Computed values

According to HSE06, a regular silicon-silicon bond near the interface of SiO₂ on Si₀.₇₅Ge₀.₂₅(001) biaxially strained to match silicon (1.5 Å into the Si0.75Ge0.25 from interface 1, total charge 0, reaction: Si-Si + H2O → Si-OH + H-Si) (remark: one path at one site in one model; a route with other bond changes is lower; more than one step, with one saddle converged; HSE06 and r2SCAN have different tops; not checked against measurements) has a TS energy referenced to the separated reactants, neutral site and gas-phase H₂O of 2.89 eV.
At the r²SCAN level, an O vacancy near the interface of SiO₂ on the ±c polar faces of 4H-SiC (0.4 Å into the amorphous SiO2 from interface 2, the C face, (000-1), of 4H-SiC against SiO2, total charge 0, reaction: Si-C + H2O → Si-OH + H-C) (remark: one path at one site in one model; the top is that of the reactants' approach, before the bond breaks; not checked against measurements) shows a TS energy referenced to the separated reactants, neutral site and gas-phase H₂O of 1.19 eV.
At the HSE06+D3(BJ) level, an O vacancy near the interface of a-SiO₂ on ML MoS₂ (4.5 Å into the amorphous SiO2 from interface 1, total charge 0, reaction: Si-Si + H2O → Si-OH + H-Si) (remark: one path at one site in one model; may include a change elsewhere in the stack; not checked against measurements) shows a TS energy referenced to the separated reactants, neutral site and gas-phase H₂O of 1.63 eV.
According to HSE06, an O vacancy near the interface of orthorhombic HfO2(100) on amorphous SiO2 (5.0 Å into the amorphous SiO2 from interface 1, total charge 0, reaction: Si-Si + H2O → Si-OH + H-Si) (remark: one path at one site in one model; may include a change elsewhere in the stack; not checked against measurements) has a TS energy referenced to the separated reactants, neutral site and gas-phase H₂O of 1.20 eV.